{"formula": "TiNbB2", "sg": "No. 38", "case": "(010) surface, 6.6 Å thick film", "xc": "LDA", "density of electronic states g(E) within roughly 0.2 eV on either side of the Fermi level [states/eV per atom]": 0.793}
{"formula": "Mg2AuCd", "sg": "Fm-3m", "xc": "PBE+D3(BJ)", "density of electronic states g(E) within roughly 0.2 eV on either side of the Fermi level [states/eV per atom]": 0.268, "mean Fermi velocity ⟨vF⟩ [10⁵ m/s]": 13.22}
{"formula": "VW2CN2", "sg": "No. 38", "case": "(010) surface, 5.7 Å thick film", "xc": "r²SCAN+rVV10", "density of electronic states g(E) within roughly 0.2 eV on either side of the Fermi level [states/eV per atom]": 0.578}
{"formula": "TiVSi2", "sg": "No. 71", "case": "(100) surface, 6.8 Å thick film", "xc": "PBE", "density of electronic states g(E) within roughly 0.2 eV on either side of the Fermi level [states/eV per atom]": 0.802}
{"formula": "PtPdSi2", "sg": "P21/m", "case": "(010) surface, 5.4 Å film", "xc": "PBEsol", "density of electronic states g(E) within roughly 0.2 eV on either side of the Fermi level [states/eV per atom]": 0.426}
{"formula": "CoFe", "sg": "No. 65", "lab value": "CoFe (Pm-3m): ordered moment 2.9 μB (for Fe)", "xc": "PBE", "density of electronic states g(E) within roughly 0.2 eV on either side of the Fermi level [states/eV per atom]": 0.831, "mean Fermi velocity ⟨vF⟩ [10⁵ m/s]": 3.767, "spin polarization near the Fermi level [%]": -62.21, "max. atomic spin moment ms [μB]": 2.641}
{"formula": "anti-CdI2-type dititanium oxide", "case": "(10-10) surface, 5.2 Å thick film", "xc": "LDA", "density of electronic states g(E) within roughly 0.2 eV on either side of the Fermi level [states/eV per atom]": 1.577}
{"formula": "1T-TiTe2", "sg": "P-3m1", "case": "sheet, 1 layer", "xc": "LDA", "density of electronic states g(E) within roughly 0.2 eV on either side of the Fermi level [states/eV per atom]": 0.465}
{"formula": "tungsten disilicide", "case": "(110) surface slab, approximately 11 Å thick", "xc": "PBEsol", "density of electronic states g(E) within roughly 0.2 eV on either side of the Fermi level [states/eV per atom]": 0.474}
{"formula": "B1 zirconium nitride", "case": "(110) surface, 11.3 Å thick film", "xc": "PBEsol", "density of electronic states g(E) within roughly 0.2 eV on either side of the Fermi level [states/eV per atom]": 0.398}
{"formula": "La2Pd4CdPb", "sg": "No. 164", "case": "(10-10) surface, 12.1 Å thick film", "xc": "revPBE", "density of electronic states g(E) within roughly 0.2 eV on either side of the Fermi level [states/eV per atom]": 0.576}
{"formula": "Ti2NbN3", "sg": "No. 139", "case": "(001) surface, 19.2 Å thick film", "xc": "LDA (VWN)", "density of electronic states g(E) within roughly 0.2 eV on either side of the Fermi level [states/eV per atom]": 0.429}